Compound	System	Method	ΔQ (+1/0) [amu^½ Å]	Maximum displacement of any atom between the q = +1 and q = 0 geometries [Å]
diamond cubic Si	B on a lattice site next to Se on a lattice site, spin magnetic moments of 0 and 1 μB in charge states +1 and 0, respectively	r²SCAN	0.41	0.02